B-type aluminum metaphosphate in #14
functional: r²SCAN
formation enthalpy: -2.55 eV/atom

Cu2Cr3SnS8 in R-3m
functional: r²SCAN
formation enthalpy: -0.80 eV/atom

Ce4B2N5 in #12
functional: r²SCAN
formation enthalpy: -1.58 eV/atom

AlCr3VSe8 in #160
functional: r²SCAN
formation enthalpy: -0.87 eV/atom

Hg3Te2Cl2 in I213
functional: r²SCAN+rVV10
formation enthalpy: -0.55 eV/atom

RbLaSe2 in R-3m
functional: r²SCAN+rVV10
formation enthalpy: -2.09 eV/atom

PrB3O6 (praseodymium metaborate) in #15
functional: r²SCAN
formation enthalpy: -2.95 eV/atom

La2FeGaO6 in #14
functional: r²SCAN+U
formation enthalpy: -2.94 eV/atom

LiGdSe2 in #166
functional: r²SCAN
formation enthalpy: -1.92 eV/atom

NaGaSi2O6 in #15
functional: r²SCAN
formation enthalpy: -2.69 eV/atom

Bi3TaO7 in P-1
functional: r²SCAN
formation enthalpy: -1.92 eV/atom

BaCaMgP2 in #36
functional: r²SCAN+rVV10
formation enthalpy: -1.28 eV/atom

Nd3MnAlS7 in P63
functional: r²SCAN
formation enthalpy: -1.97 eV/atom

CuMoO3F2 in P21/m
functional: r²SCAN
formation enthalpy: -1.99 eV/atom

CdI2-type magnesium iodide in #164
functional: r²SCAN+rVV10
formation enthalpy: -1.22 eV/atom
lab value: formation enthalpy = -364 kJ/mol, or -1.258 eV/atom (298 K)

TcO3F (pertechnetyl fluoride) in #14
functional: r²SCAN+rVV10
formation enthalpy: -1.61 eV/atom

defect chalcopyrite cadmium thiogallate
functional: r²SCAN
formation enthalpy: -0.85 eV/atom

monoclinic calcium gallate
functional: r²SCAN
formation enthalpy: -2.46 eV/atom

KNaTeO3·3H2O in #159
functional: r²SCAN
formation enthalpy: -1.30 eV/atom

Ba4La2RuSbO12 in #12
functional: r²SCAN
formation enthalpy: -2.76 eV/atom

Sm2MnTiO6 in #14
functional: r²SCAN+U
formation enthalpy: -3.39 eV/atom

Ba3Zn2P4 in #12
functional: r²SCAN+rVV10
formation enthalpy: -1.03 eV/atom

MgCd2S3 in Imm2
functional: r²SCAN
formation enthalpy: -1.09 eV/atom

Ag3F4 in #176
functional: r²SCAN
formation enthalpy: -1.21 eV/atom